Simulation summary

Formula  System  Theory  Remark  Core-level N 1s binding-energy shift (relative to N bonded to 2 C and Mo in gaseous Mo(NtBu)2(NMe2)2) [eV]
hydroxylated α-Al2O3(0001), with 15.3 bridging OH per nm²  N atom (in C10H24MoN3; bonded to 2 C and Mo; accepting an H bond from O) of the adsorbed product of the step O-H* + Mo(NtBu)2(NMe2)2 → O-Mo(NtBu)2(NMe2)* + HNMe2, coverage 0.73 per nm²  HSE06 ΔSCF on r2SCAN+rVV10 geometries  not checked against measurements; the product may have lower forms  -0.27